Calculated properties

[DFT (r2SCAN)] MoYSi in Pnma: 450 nm reflectance = 52 %, 550 nm reflectance = 50 %, 633 nm reflectance = 51 %, 650 nm reflectance = 51 %
[DFT (r2SCAN)] PtPdRh₆ in P4/mmm: 450 nm reflectance = 77 %, 550 nm reflectance = 81 %, 633 nm reflectance = 81 %, 650 nm reflectance = 81 %
[DFT (r2SCAN)] Hf4Ni3P8 in P-4m2: 450 nm reflectance = 48 %, 550 nm reflectance = 51 %, 633 nm reflectance = 55 %, 650 nm reflectance = 56 %
[DFT (r2SCAN)] TiThSi₃ in P6₃/mmc: 450 nm reflectance = 53 %, 550 nm reflectance = 54 %, 633 nm reflectance = 54 %, 650 nm reflectance = 54 %
[r²SCAN+rVV10] Sn₃As in Pmm2: 450 nm reflectance = 74 %, 550 nm reflectance = 74 %, 633 nm reflectance = 75 %, 650 nm reflectance = 76 %
[DFT (r2SCAN)] Pd3Au2Al2 in C2/m: 450 nm reflectance = 48 %, 550 nm reflectance = 55 %, 633 nm reflectance = 62 %, 650 nm reflectance = 63 %
[DFT (r2SCAN)] GaNi₂YSi in P4/nmm: 450 nm reflectance = 45 %, 550 nm reflectance = 50 %, 633 nm reflectance = 55 %, 650 nm reflectance = 54 %
[DFT (r2SCAN)] InCu₂Ge in P2₁/m: 450 nm reflectance = 69 %, 550 nm reflectance = 71 %, 633 nm reflectance = 71 %, 650 nm reflectance = 71 %
[DFT (r2SCAN)] MoWV in Amm2: 450 nm reflectance = 56 %, 550 nm reflectance = 57 %, 633 nm reflectance = 59 %, 650 nm reflectance = 60 %
[DFT (r2SCAN)] V₃Nb₃B₄ in Amm2: 450 nm reflectance = 50 %, 550 nm reflectance = 53 %, 633 nm reflectance = 56 %, 650 nm reflectance = 56 %
[DFT (r2SCAN)] IrLa₂Si₃ in P6/mmm: 450 nm reflectance = 44 %, 550 nm reflectance = 51 %, 633 nm reflectance = 49 %, 650 nm reflectance = 49 %
[DFT (r2SCAN)] Pt₆Ba₂GeSi in C2/m: 450 nm reflectance = 53 %, 550 nm reflectance = 53 %, 633 nm reflectance = 53 %, 650 nm reflectance = 53 %
[DFT (r2SCAN)] Ni₇Ti in Fm-3m: 450 nm reflectance = 62 %, 550 nm reflectance = 63 %, 633 nm reflectance = 65 %, 650 nm reflectance = 65 %
[DFT (r2SCAN)] PtRh₂Mg in Imma: 450 nm reflectance = 65 %, 550 nm reflectance = 73 %, 633 nm reflectance = 77 %, 650 nm reflectance = 77 %
[DFT (r2SCAN)] Zr₅HfC₅ in C2/m: 450 nm reflectance = 40 %, 550 nm reflectance = 44 %, 633 nm reflectance = 51 %, 650 nm reflectance = 51 %
[DFT (r2SCAN)] ZnCuIr₂Sc₄ in R-3m: 450 nm reflectance = 36 %, 550 nm reflectance = 35 %, 633 nm reflectance = 43 %, 650 nm reflectance = 44 %
[r²SCAN+rVV10] Y₂LaTe₃ in P-3m1: 450 nm reflectance = 10 %, 550 nm reflectance = 22 %, 633 nm reflectance = 41 %, 650 nm reflectance = 44 %
[DFT (r2SCAN)] Ti₁₀Ge₃As₃ in P-62m: 450 nm reflectance = 45 %, 550 nm reflectance = 52 %, 633 nm reflectance = 50 %, 650 nm reflectance = 52 %
[DFT (r2SCAN)] GaIn₃Mg₄Ba₂ in P-4m2: 450 nm reflectance = 51 %, 550 nm reflectance = 47 %, 633 nm reflectance = 51 %, 650 nm reflectance = 51 %
[DFT (r2SCAN)] InRuHf₂ in P4/mmm: 450 nm reflectance = 54 %, 550 nm reflectance = 53 %, 633 nm reflectance = 56 %, 650 nm reflectance = 57 %
[DFT (r2SCAN)] HfZr6Nb in Amm2: 450 nm reflectance = 55 %, 550 nm reflectance = 59 %, 633 nm reflectance = 62 %, 650 nm reflectance = 63 %
[DFT (r2SCAN)] RuZr₆Si₂ in P-62m: 450 nm reflectance = 51 %, 550 nm reflectance = 52 %, 633 nm reflectance = 54 %, 650 nm reflectance = 56 %
[r²SCAN+rVV10] Au₃Cs₂Sb₄ in Fmmm: 450 nm reflectance = 42 %, 550 nm reflectance = 42 %, 633 nm reflectance = 38 %, 650 nm reflectance = 37 %
[r²SCAN+rVV10] InTe₂ in C2/m: 450 nm reflectance = 44 %, 550 nm reflectance = 44 %, 633 nm reflectance = 42 %, 650 nm reflectance = 43 %
[DFT (r2SCAN)] Cu3Ge in I4/mmm: 450 nm reflectance = 59 %, 550 nm reflectance = 63 %, 633 nm reflectance = 76 %, 650 nm reflectance = 77 %
[DFT (r2SCAN)] La2YMgC in P4/mmm: 450 nm reflectance = 52 %, 550 nm reflectance = 50 %, 633 nm reflectance = 51 %, 650 nm reflectance = 50 %
[DFT (r2SCAN)] Al₂Au₃ in Pnma: 450 nm reflectance = 67 %, 550 nm reflectance = 68 %, 633 nm reflectance = 69 %, 650 nm reflectance = 69 %
[DFT (r2SCAN)] Cu₂PdNiSc₄ in R-3m: 450 nm reflectance = 30 %, 550 nm reflectance = 37 %, 633 nm reflectance = 44 %, 650 nm reflectance = 46 %
[DFT (r2SCAN)] CaPd4Au8 in I4/mmm: 450 nm reflectance = 50 %, 550 nm reflectance = 52 %, 633 nm reflectance = 53 %, 650 nm reflectance = 55 %
[DFT (r2SCAN)] Pd₆Bi₄O₁₉ in I23: 450 nm reflectance = 38 %, 550 nm reflectance = 37 %, 633 nm reflectance = 34 %, 650 nm reflectance = 34 %
[DFT (r2SCAN)] V3Mo2Ru in P4/mmm: 450 nm reflectance = 59 %, 550 nm reflectance = 61 %, 633 nm reflectance = 63 %, 650 nm reflectance = 63 %
[DFT (r2SCAN)] In₅CoDy in P4/mmm: 450 nm reflectance = 62 %, 550 nm reflectance = 65 %, 633 nm reflectance = 59 %, 650 nm reflectance = 58 %